Computed values

PBEsol+DMFT gives Ir1 Ni2 Pt1 Si2 (P4mm, #99) a calculated band gap Eg of 0.0 eV.
WC predicts that Al3 Ga2 N3 P2 (R3m, #160) has an electronic DOS in a window of about ±0.2 eV centered on the Fermi energy of 0.090 states/eV per atom.
r²SCAN+D3(BJ) predicts that Al1 Au1 Se2 (I-42d, #122) has a ΔHf of -0.5 eV/atom.
HSE06 gives Ag1 Cu1 Zn1 (I4mm, #107) a ΔHf of 0.0 eV/atom.